{"compound": "PrGeSi", "space_group": "I41md", "method": "DFT-r2SCAN", "remark": "4f moments left out", "net spin moment [μ_B/atom]": 0.0}